Relaxed structures from a DFT study of these cases, among others:
- the reaction HF(g) → HF(surface, split or whole) on GaN(0001), with OH on three in four of the top Ga atoms and H2O on the rest, after adsorbing 1.0 HF per nm²
- the removal of one surface atom as NH3(g) on GaN(0001), with OH on three in four of the top Ga atoms and H2O on the rest, after adsorbing 1.0 HF per nm²
- the reaction HF(g) → HF(surface, split or whole) on GaN(0001), with OH on three in four of the top Ga atoms and H2O on the rest, after adsorbing 1.9 HF per nm²
- the removal of one surface atom as NH3(g) on GaN(0001), with OH on three in four of the top Ga atoms and H2O on the rest, after adsorbing 1.9 HF per nm²
- the reaction HF(g) → HF(surface, split or whole) on GaN(0001), with OH on three in four of the top Ga atoms and H2O on the rest, after adsorbing 3.8 HF per nm²
- the removal of one surface atom as GaF3(g) on GaN(0001), with OH on three in four of the top Ga atoms and H2O on the rest, after adsorbing 3.8 HF per nm²
- the removal of one surface atom as NH3(g) on GaN(0001), with OH on three in four of the top Ga atoms and H2O on the rest, after adsorbing 3.8 HF per nm²
- the reaction HF(g) → HF(surface, split or whole) on GaN(0001), with OH on three in four of the top Ga atoms and H2O on the rest, after adsorbing 5.7 HF per nm²

They can include metastable forms and reference structures, such as a clean host or a free molecule. Learned potentials proposed many of the starting structures, and made any amorphous part.

The surface at one coverage (F4Ga48H28N48O12), relaxed in r2SCAN+rVV10 with the first 57 atoms held:
140
Lattice="11.0056 0 0 -5.5028 9.5311 0 0 0 31" pbc="T T F"
H 1.828 0.011 2
H -0.904 1.588 2.001
H 1.827 3.166 2.001
H 7.331 3.188 2
H 4.599 4.765 2.001
H 7.33 6.343 2
H 1.828 6.365 2.001
H -0.904 7.942 2.001
H 1.828 9.52 2.001
N 7.339 0.003 3.021
N 4.586 1.588 2.954
N 10.085 1.588 3.021
N 1.836 3.18 3.021
N 7.339 3.174 3.02
N -0.917 4.766 2.954
N 4.582 4.765 3.021
N -3.667 6.357 3.02
N 1.836 6.351 3.021
N -0.921 7.942 3.021
N 4.586 7.943 2.954
N -3.667 9.528 3.02
Ga 3.708 0.068 3.604
Ga 0.917 1.588 3.64
Ga 6.341 1.589 3.604
Ga 3.708 3.109 3.604
Ga -1.795 3.245 3.604
Ga 0.839 4.766 3.604
Ga 6.42 4.765 3.64
Ga -1.795 6.286 3.604
Ga 3.708 6.422 3.604
Ga 0.917 7.943 3.641
Ga 6.342 7.943 3.604
Ga 3.708 9.463 3.603
N 3.668 0 5.56
N 9.171 0 5.56
N 0.917 1.589 5.56
N 6.42 1.589 5.56
N -1.834 3.177 5.56
N 3.668 3.177 5.56
N 0.917 4.766 5.56
N 6.42 4.766 5.56
N -1.834 6.354 5.56
N 3.668 6.354 5.56
N -4.586 7.943 5.56
N 0.917 7.943 5.56
Ga 1.834 0 6.198
Ga 7.337 0 6.198
Ga -0.917 1.589 6.198
Ga 4.586 1.589 6.198
Ga 1.834 3.177 6.198
Ga 7.337 3.177 6.198
Ga -0.917 4.766 6.198
Ga 4.586 4.766 6.198
Ga -3.669 6.354 6.198
Ga 1.834 6.354 6.198
Ga -0.917 7.943 6.198
Ga 4.586 7.943 6.198
N -0.914 1.596 8.132
N 4.578 1.577 8.14
N 1.833 3.177 8.135
N 7.324 3.181 8.134
N -0.913 4.767 8.143
N 4.591 4.773 8.148
N 1.839 6.351 8.149
N 7.336 6.351 8.143
N -0.908 7.947 8.143
N 4.587 7.945 8.146
N -3.672 9.525 8.144
N 1.838 9.528 8.136
Ga 3.675 3.183 8.745
Ga 9.177 0.009 8.777
Ga 0.918 1.587 8.778
Ga 6.418 1.589 8.768
Ga 9.157 3.183 8.776
Ga 0.916 4.761 8.791
Ga -1.832 6.356 8.786
Ga 3.679 6.356 8.787
Ga 0.926 7.944 8.789
Ga 6.42 7.931 8.801
Ga -1.844 9.521 8.794
Ga 6.417 4.768 8.866
N 9.18 0.04 10.715
N 0.925 1.586 10.708
N 6.41 1.58 10.71
N 3.632 3.09 10.679
N 9.155 3.176 10.714
N -1.801 6.372 10.723
N 3.626 6.468 10.749
N 0.945 7.947 10.731
N 0.92 4.751 10.755
N 6.437 4.769 10.768
N 6.42 7.926 10.757
N -1.854 9.508 10.764
H 4.184 3.87 11.042
H 4.175 5.702 11.148
Ga 4.596 1.544 11.321
Ga -0.908 1.62 11.323
Ga 7.296 3.205 11.311
Ga 7.338 6.313 11.331
Ga 7.357 0.015 11.354
Ga 1.82 3.159 11.359
Ga -0.945 4.756 11.362
Ga 1.814 6.341 11.362
Ga -0.899 7.939 11.361
Ga 4.6 8.021 11.401
Ga -3.693 9.523 11.395
F 3.699 4.807 12.996
F -0.825 1.855 13.108
O 1.631 0.096 13.223
O 7.52 0.219 13.188
O 4.497 1.78 13.172
O 7.375 2.898 13.234
O 1.905 3.06 13.227
O -1.072 4.847 13.203
O -3.247 6.391 13.191
O -0.438 8.034 13.164
O 4.639 8.198 13.23
O 1.42 6.418 13.255
H 7.453 1.909 13.401
H -2.477 5.79 13.405
H 0.588 7.062 13.368
H 1.439 2.267 13.549
H 3.875 8.717 13.533
H -4.732 9.238 13.47
H -1.141 3.951 13.565
H 1.139 5.549 13.588
H 1.251 9.347 13.622
H 4.263 1.004 13.775
H 6.613 3.25 13.785
H 6.975 6.396 13.943
H -1.089 8.199 13.864
Ga 3.731 3.306 14.03
H 5.254 7.013 14.305
H 2.723 0.013 14.378
F 5.448 3.836 14.613
H 5.568 5.533 14.805
O 5.91 6.449 14.783
O 3.59 0.048 14.879
H 3.448 0.665 15.611
F 3.147 2.782 15.618

The surface at one coverage (F4Ga48H28N48O12), relaxed in r2SCAN+rVV10 with the first 57 atoms held:
140
Lattice="11.0056 0 0 -5.5028 9.5311 0 0 0 31" pbc="T T F"
H 1.828 0.011 2
H -0.904 1.588 2.001
H 1.827 3.166 2.001
H 7.331 3.188 2
H 4.599 4.765 2.001
H 7.33 6.343 2
H 1.828 6.365 2.001
H -0.904 7.942 2.001
H 1.828 9.52 2.001
N 7.339 0.003 3.021
N 4.586 1.588 2.954
N 10.085 1.588 3.021
N 1.836 3.18 3.021
N 7.339 3.174 3.02
N -0.917 4.766 2.954
N 4.582 4.765 3.021
N -3.667 6.357 3.02
N 1.836 6.351 3.021
N -0.921 7.942 3.021
N 4.586 7.943 2.954
N -3.667 9.528 3.02
Ga 3.708 0.068 3.604
Ga 0.917 1.588 3.64
Ga 6.341 1.589 3.604
Ga 3.708 3.109 3.604
Ga -1.795 3.245 3.604
Ga 0.839 4.766 3.604
Ga 6.42 4.765 3.64
Ga -1.795 6.286 3.604
Ga 3.708 6.422 3.604
Ga 0.917 7.943 3.641
Ga 6.342 7.943 3.604
Ga 3.708 9.463 3.603
N 3.668 0 5.56
N 9.171 0 5.56
N 0.917 1.589 5.56
N 6.42 1.589 5.56
N -1.834 3.177 5.56
N 3.668 3.177 5.56
N 0.917 4.766 5.56
N 6.42 4.766 5.56
N -1.834 6.354 5.56
N 3.668 6.354 5.56
N -4.586 7.943 5.56
N 0.917 7.943 5.56
Ga 1.834 0 6.198
Ga 7.337 0 6.198
Ga -0.917 1.589 6.198
Ga 4.586 1.589 6.198
Ga 1.834 3.177 6.198
Ga 7.337 3.177 6.198
Ga -0.917 4.766 6.198
Ga 4.586 4.766 6.198
Ga -3.669 6.354 6.198
Ga 1.834 6.354 6.198
Ga -0.917 7.943 6.198
Ga 4.586 7.943 6.198
N 1.831 0.016 8.139
N 4.584 1.581 8.149
N 1.838 3.169 8.148
N 7.336 3.184 8.142
N -0.916 4.762 8.134
N 4.59 4.757 8.139
N 1.832 6.358 8.134
N 7.334 6.353 8.143
N -0.927 7.943 8.148
N 4.589 7.947 8.134
N 1.841 9.524 8.128
N -0.915 1.59 8.154
Ga 0.914 1.593 8.822
Ga 6.429 1.579 8.771
Ga -1.834 3.185 8.8
Ga 3.671 3.171 8.799
Ga 0.915 4.762 8.776
Ga 6.421 4.774 8.781
Ga -1.838 6.348 8.811
Ga 3.676 6.356 8.764
Ga -4.58 7.947 8.759
Ga 0.904 7.949 8.764
Ga -1.843 9.522 8.789
Ga 3.669 9.527 8.799
O -1.846 6.275 10.634
N 3.602 0.071 10.743
N 6.447 1.561 10.698
N 6.368 4.693 10.741
N 0.914 4.767 10.715
N 3.687 6.347 10.691
N -4.612 8.036 10.682
N 1.027 7.958 10.69
N 3.683 9.524 10.743
N 0.906 1.614 10.788
N -1.837 3.2 10.756
N 3.68 3.164 10.756
H 6.948 5.461 11.084
H -4.031 7.282 11.051
H -1.507 8.745 11.139
H 0.117 7.884 11.152
Ga -0.945 4.842 11.331
Ga 1.859 6.327 11.288
Ga 7.373 0.013 11.411
Ga 4.631 1.582 11.357
Ga 10.07 1.603 11.378
Ga 7.352 3.133 11.359
Ga 1.831 3.197 11.398
Ga 4.55 4.774 11.383
Ga 4.589 7.932 11.402
Ga 1.798 0.037 11.461
F 9.83 1.532 13.145
F 7.025 3.152 13.117
F -0.805 4.967 13.103
O 1.92 6.522 13.141
O 4.83 1.491 13.189
O 2.036 3.323 13.232
O 4.166 4.865 13.243
O 4.738 7.749 13.19
O -0.272 8.036 13.187
O -3.639 9.239 13.248
O 7.313 0.064 13.283
H 3.386 4.244 13.381
H 1.127 7.089 13.378
H 5.486 2.17 13.45
H -1.011 7.476 13.454
H -4.477 8.848 13.548
H 7.985 0.68 13.624
H 1.241 3.69 13.645
Ga 3.65 6.575 13.972
H -2.497 9.271 14.416
Ga 0.061 9.49 14.357
H 3.082 2.616 14.839
O -1.807 9.362 15.138
H 3.5 0.726 15.527
F 5.991 1.373 15.455
H 4.403 2.426 15.623
O 3.436 2.444 15.727
O 3.277 6.641 15.722
H 1.633 7.715 15.791
N 0.794 8.298 15.906
H 3.317 5.785 16.158
H 0.049 7.694 16.239
H 0.993 8.968 16.644

The surface at one coverage (F4Ga48H28N48O12), relaxed in r2SCAN+rVV10 with the first 57 atoms held:
140
Lattice="11.0056 0 0 -5.5028 9.5311 0 0 0 31" pbc="T T F"
H 1.828 0.011 2
H -0.904 1.588 2.001
H 1.827 3.166 2.001
H 7.331 3.188 2
H 4.599 4.765 2.001
H 7.33 6.343 2
H 1.828 6.365 2.001
H -0.904 7.942 2.001
H 1.828 9.52 2.001
N 7.339 0.003 3.021
N 4.586 1.588 2.954
N 10.085 1.588 3.021
N 1.836 3.18 3.021
N 7.339 3.174 3.02
N -0.917 4.766 2.954
N 4.582 4.765 3.021
N -3.667 6.357 3.02
N 1.836 6.351 3.021
N -0.921 7.942 3.021
N 4.586 7.943 2.954
N -3.667 9.528 3.02
Ga 3.708 0.068 3.604
Ga 0.917 1.588 3.64
Ga 6.341 1.589 3.604
Ga 3.708 3.109 3.604
Ga -1.795 3.245 3.604
Ga 0.839 4.766 3.604
Ga 6.42 4.765 3.64
Ga -1.795 6.286 3.604
Ga 3.708 6.422 3.604
Ga 0.917 7.943 3.641
Ga 6.342 7.943 3.604
Ga 3.708 9.463 3.603
N 3.668 0 5.56
N 9.171 0 5.56
N 0.917 1.589 5.56
N 6.42 1.589 5.56
N -1.834 3.177 5.56
N 3.668 3.177 5.56
N 0.917 4.766 5.56
N 6.42 4.766 5.56
N -1.834 6.354 5.56
N 3.668 6.354 5.56
N -4.586 7.943 5.56
N 0.917 7.943 5.56
Ga 1.834 0 6.198
Ga 7.337 0 6.198
Ga -0.917 1.589 6.198
Ga 4.586 1.589 6.198
Ga 1.834 3.177 6.198
Ga 7.337 3.177 6.198
Ga -0.917 4.766 6.198
Ga 4.586 4.766 6.198
Ga -3.669 6.354 6.198
Ga 1.834 6.354 6.198
Ga -0.917 7.943 6.198
Ga 4.586 7.943 6.198
N 1.842 0.01 8.136
N -0.914 1.584 8.145
N 4.576 1.587 8.147
N 1.83 3.185 8.149
N 7.338 3.174 8.139
N -0.908 4.764 8.133
N 4.594 4.756 8.147
N 7.326 6.348 8.137
N 1.836 6.357 8.132
N -0.928 7.949 8.148
N 4.586 7.946 8.14
N 1.837 9.524 8.143
Ga 3.669 0 8.814
Ga 0.922 1.591 8.794
Ga 6.41 1.581 8.778
Ga -1.828 3.182 8.779
Ga 3.661 3.173 8.803
Ga 0.917 4.781 8.806
Ga 6.432 4.761 8.781
Ga -1.843 6.351 8.788
Ga 3.671 6.352 8.775
Ga -4.577 7.946 8.751
Ga 0.902 7.934 8.765
Ga 3.673 9.529 8.797
O -1.882 6.262 10.6
N 0.912 1.613 10.732
N 6.412 1.569 10.709
N -1.821 3.185 10.722
N 6.402 4.657 10.748
N 3.686 6.347 10.706
N 0.99 7.935 10.69
N -4.607 8.033 10.676
N 3.612 0.109 10.772
N 3.647 3.189 10.756
N 0.905 4.813 10.763
N 3.686 9.522 10.77
H -4.015 7.284 11.038
H 6.973 5.436 11.08
H 0.051 7.864 11.088
H -1.519 8.783 11.192
Ga 7.34 0.008 11.337
Ga -0.967 4.843 11.298
Ga 4.567 4.77 11.343
Ga 1.786 0.056 11.444
Ga -0.911 1.609 11.352
Ga 7.381 3.097 11.364
Ga 1.803 3.208 11.385
Ga 1.862 6.364 11.438
Ga 4.594 7.912 11.368
Ga 4.606 1.643 11.466
F -0.772 1.758 13.141
F -1.184 5.015 13.077
O 7.376 2.766 13.181
O 1.656 3.138 13.218
O 4.489 4.844 13.218
O 2.051 6.79 13.189
O 4.726 7.576 13.183
O -1.279 7.809 13.218
O -3.806 9.072 13.187
O 1.731 9.516 13.194
O 4.765 1.889 13.264
H -1.296 6.837 13.273
H -2.212 8.099 13.306
H 0.805 2.717 13.435
H 1.749 8.559 13.457
H 4.503 3.94 13.591
H 5.479 8.03 13.604
H 8.16 3.03 13.68
H 1.959 0.195 13.869
Ga 3.522 6.266 14.123
Ga 6.277 1.349 14.184
H 2.094 4.107 14.323
H 3.477 1.565 14.35
H -0.434 8.64 14.707
O 2.89 1.173 15.047
O 2.571 4.659 15.036
N -0.098 9.402 15.308
H 2.388 1.917 15.391
F 6.939 2.081 15.659
H 1.917 4.985 15.662
F 3.866 6.917 15.719
H 4.587 0.259 15.777
H 0.55 9.053 16.005

The surface at one coverage (F4Ga48H28N48O12), relaxed in r2SCAN+rVV10 with the first 57 atoms held:
140
Lattice="11.0056 0 0 -5.5028 9.5311 0 0 0 31" pbc="T T F"
H 1.828 0.011 2
H -0.904 1.588 2.001
H 1.827 3.166 2.001
H 7.331 3.188 2
H 4.599 4.765 2.001
H 7.33 6.343 2
H 1.828 6.365 2.001
H -0.904 7.942 2.001
H 1.828 9.52 2.001
N 7.339 0.003 3.021
N 4.586 1.588 2.954
N 10.085 1.588 3.021
N 1.836 3.18 3.021
N 7.339 3.174 3.02
N -0.917 4.766 2.954
N 4.582 4.765 3.021
N -3.667 6.357 3.02
N 1.836 6.351 3.021
N -0.921 7.942 3.021
N 4.586 7.943 2.954
N -3.667 9.528 3.02
Ga 3.708 0.068 3.604
Ga 0.917 1.588 3.64
Ga 6.341 1.589 3.604
Ga 3.708 3.109 3.604
Ga -1.795 3.245 3.604
Ga 0.839 4.766 3.604
Ga 6.42 4.765 3.64
Ga -1.795 6.286 3.604
Ga 3.708 6.422 3.604
Ga 0.917 7.943 3.641
Ga 6.342 7.943 3.604
Ga 3.708 9.463 3.603
N 3.668 0 5.56
N 9.171 0 5.56
N 0.917 1.589 5.56
N 6.42 1.589 5.56
N -1.834 3.177 5.56
N 3.668 3.177 5.56
N 0.917 4.766 5.56
N 6.42 4.766 5.56
N -1.834 6.354 5.56
N 3.668 6.354 5.56
N -4.586 7.943 5.56
N 0.917 7.943 5.56
Ga 1.834 0 6.198
Ga 7.337 0 6.198
Ga -0.917 1.589 6.198
Ga 4.586 1.589 6.198
Ga 1.834 3.177 6.198
Ga 7.337 3.177 6.198
Ga -0.917 4.766 6.198
Ga 4.586 4.766 6.198
Ga -3.669 6.354 6.198
Ga 1.834 6.354 6.198
Ga -0.917 7.943 6.198
Ga 4.586 7.943 6.198
N 1.826 0.007 8.136
N -0.911 1.589 8.141
N 4.59 1.588 8.149
N 1.837 3.174 8.139
N 7.339 3.167 8.143
N -0.917 4.757 8.14
N 4.589 4.758 8.13
N -3.666 6.364 8.144
N 1.826 6.358 8.14
N -0.916 7.943 8.148
N 4.591 7.947 8.136
N 7.328 0.004 8.151
Ga 6.431 4.769 8.743
Ga 9.172 0.002 8.781
Ga 0.92 1.594 8.807
Ga 6.415 1.591 8.824
Ga -1.832 3.173 8.798
Ga 3.667 3.172 8.797
Ga 0.915 4.756 8.787
Ga -1.831 6.351 8.807
Ga 3.673 6.355 8.755
Ga -4.583 7.947 8.784
Ga 0.909 7.946 8.782
Ga -1.841 9.528 8.767
O -1.794 6.294 10.635
N 9.174 0.002 10.711
N 3.603 0.073 10.693
N 0.915 1.621 10.747
N 3.67 3.178 10.74
N 6.391 4.687 10.664
N 0.914 4.758 10.734
N 3.678 6.346 10.679
N 1.015 7.946 10.744
N -4.637 8.035 10.735
N 6.419 1.597 10.806
N -1.824 3.171 10.754
H 6.944 5.465 11.024
H -4.059 7.283 11.113
H 0.062 7.843 11.093
H -1.54 8.723 11.062
Ga -0.943 4.821 11.31
Ga 4.579 4.772 11.314
Ga 1.872 6.308 11.319
Ga 7.378 0.029 11.413
Ga -0.911 1.577 11.362
Ga 4.579 1.596 11.43
Ga 1.834 3.198 11.43
Ga 7.372 3.182 11.413
Ga 4.541 7.931 11.392
Ga 1.8 0.056 11.45
F -0.924 4.869 13.103
O 4.63 5.002 13.149
O 7.593 0.085 13.243
O 10.117 1.303 13.207
O 4.203 1.458 13.207
O 7.295 3.631 13.194
O 2.002 6.248 13.163
O 4.281 7.872 13.18
O -3.574 9.384 13.242
O 1.905 3.11 13.274
H 2.642 2.489 13.45
H 2.779 0.247 13.508
H 8.155 3.94 13.517
H -0.138 1.75 13.626
H 5.486 4.776 13.552
H 1.229 5.886 13.617
H 6.987 0.675 13.757
H 4.916 1.544 13.873
Ga 3.678 6.38 14.253
Ga 3.756 9.344 14.34
H 6.694 2.588 14.371
H 2.419 4.169 14.506
H -4.723 9.166 14.705
O 6.29 1.83 14.858
O 2.717 4.834 15.194
F 2.902 7.802 15.269
H 7.014 1.516 15.44
F 5.048 6.221 15.444
N 5.49 9.042 15.35
F 8.633 0.982 15.594
H 5.492 8.064 15.658
H 3.34 4.399 15.788
H 0.085 0.117 16.156

The surface at one coverage (F6Ga48H30N48O12), relaxed in r2SCAN+rVV10 with the first 57 atoms held:
144
Lattice="11.0056 0 0 -5.5028 9.5311 0 0 0 31" pbc="T T F"
H 1.828 0.011 2
H -0.904 1.588 2.001
H 1.827 3.166 2.001
H 7.331 3.188 2
H 4.599 4.765 2.001
H 7.33 6.343 2
H 1.828 6.365 2.001
H -0.904 7.942 2.001
H 1.828 9.52 2.001
N 7.339 0.003 3.021
N 4.586 1.588 2.954
N 10.085 1.588 3.021
N 1.836 3.18 3.021
N 7.339 3.174 3.02
N -0.917 4.766 2.954
N 4.582 4.765 3.021
N -3.667 6.357 3.02
N 1.836 6.351 3.021
N -0.921 7.942 3.021
N 4.586 7.943 2.954
N -3.667 9.528 3.02
Ga 3.708 0.068 3.604
Ga 0.917 1.588 3.64
Ga 6.341 1.589 3.604
Ga 3.708 3.109 3.604
Ga -1.795 3.245 3.604
Ga 0.839 4.766 3.604
Ga 6.42 4.765 3.64
Ga -1.795 6.286 3.604
Ga 3.708 6.422 3.604
Ga 0.917 7.943 3.641
Ga 6.342 7.943 3.604
Ga 3.708 9.463 3.603
N 3.668 0 5.56
N 9.171 0 5.56
N 0.917 1.589 5.56
N 6.42 1.589 5.56
N -1.834 3.177 5.56
N 3.668 3.177 5.56
N 0.917 4.766 5.56
N 6.42 4.766 5.56
N -1.834 6.354 5.56
N 3.668 6.354 5.56
N -4.586 7.943 5.56
N 0.917 7.943 5.56
Ga 1.834 0 6.198
Ga 7.337 0 6.198
Ga -0.917 1.589 6.198
Ga 4.586 1.589 6.198
Ga 1.834 3.177 6.198
Ga 7.337 3.177 6.198
Ga -0.917 4.766 6.198
Ga 4.586 4.766 6.198
Ga -3.669 6.354 6.198
Ga 1.834 6.354 6.198
Ga -0.917 7.943 6.198
Ga 4.586 7.943 6.198
N 4.579 1.588 8.15
N 10.093 1.578 8.142
N 1.835 3.172 8.149
N 7.348 3.2 8.134
N -0.911 4.768 8.132
N 7.329 6.339 8.139
N 1.826 6.371 8.146
N 4.57 7.95 8.142
N -3.671 9.526 8.131
N 1.835 9.518 8.128
N 4.582 4.755 8.153
N -0.901 7.947 8.151
Ga 6.432 1.592 8.59
Ga 9.154 0.004 8.827
Ga 0.927 1.577 8.81
Ga -1.817 3.176 8.764
Ga 3.66 3.168 8.83
Ga 0.923 4.773 8.795
Ga 6.409 4.761 8.803
Ga -1.834 6.355 8.775
Ga 3.66 6.357 8.792
Ga 6.409 7.936 8.777
Ga -1.846 9.523 8.802
Ga 0.928 7.956 8.854
F 6.623 1.643 10.428
N 0.946 1.549 10.749
N -1.679 3.176 10.684
N 0.923 4.787 10.73
N -1.842 6.349 10.708
N 3.645 6.356 10.724
N 6.385 7.9 10.697
N -1.882 9.496 10.721
N 9.089 0.018 10.766
N 3.657 3.151 10.779
N 6.35 4.807 10.764
N 0.936 7.996 10.817
H 8.426 3.093 11.163
H 6.779 3.97 11.164
Ga -0.889 4.797 11.345
Ga -0.928 7.941 11.345
Ga -0.882 1.53 11.355
Ga 4.511 4.774 11.401
Ga -3.669 6.366 11.383
Ga 1.832 6.365 11.426
Ga 4.558 7.935 11.359
Ga -3.704 9.463 11.413
Ga 1.789 3.171 11.455
Ga 4.28 1.533 11.623
Ga 7.284 0.025 11.699
N 5.752 0.926 12.645
F 7.759 2.768 12.769
F 3.057 1.613 13.017
F -0.973 7.957 13.137
O -0.767 1.623 13.206
H 6.19 1.687 13.162
O 1.224 3.446 13.197
O 4.344 4.696 13.239
O -1.128 5.056 13.215
O -3.452 6.237 13.224
O 2.04 6.252 13.246
O 4.646 7.946 13.199
O -3.87 8.944 13.179
H 5.38 0.282 13.346
H -1.942 5.637 13.341
O 8.09 0.07 13.419
H -0.062 2.284 13.429
H 5.497 8.387 13.425
H 3.395 9.022 13.444
H 3.613 5.306 13.492
H -3.476 7.166 13.538
H 1.437 5.564 13.569
H 2.112 0.037 13.735
H 1.879 3.037 13.775
H -1.244 4.298 13.894
H 5.333 4.587 14.114
Ga 8.578 1.81 14.235
H 6.876 5.125 14.267
O 6.222 4.558 14.765
H 3.893 7.55 14.816
F -1.677 3.379 14.933
H 6.568 3.621 14.9
F 6.962 2.138 15.111
H 2.437 7.517 15.188
O 3.3 7.718 15.577
O 9.245 0.737 15.798
H 3.498 9.28 15.767
H 8.909 1.098 16.625

The surface at one coverage (F6Ga48H30N48O12), relaxed in r2SCAN+rVV10 with the first 57 atoms held:
144
Lattice="11.0056 0 0 -5.5028 9.5311 0 0 0 31" pbc="T T F"
H 1.828 0.011 2
H -0.904 1.588 2.001
H 1.827 3.166 2.001
H 7.331 3.188 2
H 4.599 4.765 2.001
H 7.33 6.343 2
H 1.828 6.365 2.001
H -0.904 7.942 2.001
H 1.828 9.52 2.001
N 7.339 0.003 3.021
N 4.586 1.588 2.954
N 10.085 1.588 3.021
N 1.836 3.18 3.021
N 7.339 3.174 3.02
N -0.917 4.766 2.954
N 4.582 4.765 3.021
N -3.667 6.357 3.02
N 1.836 6.351 3.021
N -0.921 7.942 3.021
N 4.586 7.943 2.954
N -3.667 9.528 3.02
Ga 3.708 0.068 3.604
Ga 0.917 1.588 3.64
Ga 6.341 1.589 3.604
Ga 3.708 3.109 3.604
Ga -1.795 3.245 3.604
Ga 0.839 4.766 3.604
Ga 6.42 4.765 3.64
Ga -1.795 6.286 3.604
Ga 3.708 6.422 3.604
Ga 0.917 7.943 3.641
Ga 6.342 7.943 3.604
Ga 3.708 9.463 3.603
N 3.668 0 5.56
N 9.171 0 5.56
N 0.917 1.589 5.56
N 6.42 1.589 5.56
N -1.834 3.177 5.56
N 3.668 3.177 5.56
N 0.917 4.766 5.56
N 6.42 4.766 5.56
N -1.834 6.354 5.56
N 3.668 6.354 5.56
N -4.586 7.943 5.56
N 0.917 7.943 5.56
Ga 1.834 0 6.198
Ga 7.337 0 6.198
Ga -0.917 1.589 6.198
Ga 4.586 1.589 6.198
Ga 1.834 3.177 6.198
Ga 7.337 3.177 6.198
Ga -0.917 4.766 6.198
Ga 4.586 4.766 6.198
Ga -3.669 6.354 6.198
Ga 1.834 6.354 6.198
Ga -0.917 7.943 6.198
Ga 4.586 7.943 6.198
N 1.83 0.019 8.133
N 4.587 1.577 8.14
N 1.831 3.182 8.137
N 7.343 3.177 8.14
N -0.916 4.756 8.135
N 4.591 4.766 8.142
N 1.83 6.36 8.135
N 7.328 6.358 8.13
N -0.923 7.94 8.15
N 4.588 7.947 8.145
N 1.844 9.516 8.144
N 10.085 1.584 8.162
Ga 0.918 1.604 8.805
Ga 6.429 1.576 8.77
Ga -1.83 3.183 8.811
Ga 3.666 3.168 8.766
Ga 0.911 4.775 8.793
Ga 6.434 4.77 8.76
Ga -1.843 6.346 8.795
Ga 3.662 6.362 8.775
Ga 0.902 7.936 8.796
Ga -4.574 7.951 8.755
Ga -1.844 9.518 8.788
Ga 3.672 9.521 8.821
O -1.927 6.231 10.602
N 3.579 0.105 10.72
N 6.44 1.562 10.702
N 3.67 3.18 10.703
N 6.403 4.687 10.713
N 0.896 4.794 10.729
N 3.674 6.356 10.718
N 1.026 7.936 10.722
N -4.584 8.04 10.686
N 0.911 1.651 10.755
N -1.834 3.185 10.782
N 3.703 9.501 10.801
H 6.99 5.458 11.04
H -3.972 7.298 11.034
H 0.117 7.921 11.21
H -1.518 8.834 11.236
Ga 4.608 1.607 11.331
Ga 4.573 4.768 11.281
Ga -0.965 4.86 11.332
Ga 7.357 0.001 11.405
Ga 1.794 0.081 11.431
Ga -0.912 1.605 11.379
Ga 7.349 3.127 11.367
Ga 1.832 3.23 11.379
Ga 1.849 6.332 11.417
Ga 4.622 7.885 11.399
O -0.888 8.271 12.808
F 7.104 3.056 13.148
O 4.476 4.644 13.138
F -0.95 5.154 13.088
H -1.068 7.359 13.074
O 4.71 1.508 13.173
F 10.15 1.463 13.17
O 2.054 3.45 13.217
O 1.782 6.221 13.235
O 4.973 7.455 13.193
O -3.979 9.476 13.25
H 3.613 4.188 13.342
O 1.66 9.477 13.251
H 0.874 0.618 13.515
H 5.363 2.155 13.494
H 1.607 4.288 13.455
H 5.72 8.031 13.463
H 7.641 0.649 13.715
H 2.55 6.539 13.733
Ga -0.195 9.352 14.188
H -2.721 9.339 14.442
Ga 5.087 5.843 14.463
H 0.744 7.016 14.626
H 2.638 2.817 14.682
F 6.783 6.24 14.692
O -2.005 9.434 15.122
F 3.621 6.342 15.342
N 0.418 7.737 15.283
H 3.407 0.825 15.443
F 5.976 1.038 15.391
H 6.109 3.668 15.453
O 3.072 2.63 15.555
H 4.564 3.575 15.686
O 5.331 4.199 15.68
H -0.337 7.36 15.846
H 1.191 7.972 15.897
H 2.436 2.91 16.221
